Computed values

orthorhombic TaRb3Se2Po2 in #42, (1 1 0) face, 17.0-Å-thick slab by r²SCAN → surface energy 0.2 J/m2
MnNiSTe in R3m by LDA → net magnetization 0.8 Bohr magnetons per atom
La2Ru4AlIn3B2 in I4mm by PET-MAD-S 1.6 (machine-learned potential) → S-wave velocity of the polycrystalline material 2.889 km/s, Debye temperature ΘD from the average sound velocity 364.1 K
MgMoF5 in C2/c, neutral Mg-on-Mo antisite, 28-atom cell by DD-r2SCANH (remark: not the ground state) → calculated electronic gap between occupied and empty levels 1.108 eV, total spin magnetic moment of the cell 8 μB, largest on-site spin moment 2.002 μB
monoclinic Nb2Ta3Se4 in #8 by PET-MAD-S 1.6 (machine-learned potential) → GH 66.49 GPa, aggregate Young's modulus Y (VRH) 168.5 GPa, highest phonon frequency at q = 0 for the cell used in the calculation 256.4 cm-1, enthalpy of mixing ΔH_mix from the I4/m end members Nb5Se4 and Ta5Se4 11.11 meV/atom, VRH Poisson's ratio 0.267, longitudinal wave speed cL in a polycrystal 4.484 km/s
tetragonal AlYO2S in #99 by MACE-MPA-0 (machine-learned potential) → elastic stiffness c44 49.49 GPa, VRH Poisson's ratio 0.261
monoclinic Bi2OS2 in #12, nanosheet, 2-layer by HISS+SOC → electron affinity (EA) 3.9 eV
tetragonal Ru2LaMgGe2 in #99, neutral Ge on the Ru site (Ge_{Ru}), relative to the pure elements, supercell of 24 atoms by optB88-vdW (remark: doubtful: it includes the strain energy of another functional's geometry) → ΔEf 1.8 eV
Ti4BTe2 in I4/m by r²SCAN → length of lattice vector a 10.14 Å, unit-cell edge length c 4.782 Å
β-FeSi2, substitutional Cd on the Si site (Cd_{Si}) (site 2 of 2), doped with 3.12% cadmium by r2SCAN+rVV10 → calculated electronic gap between occupied and empty levels 0.000 eV
La8RhGe5 in I-4, neutral Rh-on-La antisite (9-fold site), 28-atom cell, from the pure elements by GGA-PBEsol → ΔEf 1.4 eV
trigonal BiMgBaH in #156 by HSE → average volume per atom 27 Å^3/atom